Simulation summary

PET-OMat-S (machine-learned potential) predicts that ZnTaNi2 [P4/mmm] has a bulk modulus K of 170 GPa. HSE gives PdAg [Fd-3m] a volume of 16.1 A^3/atom.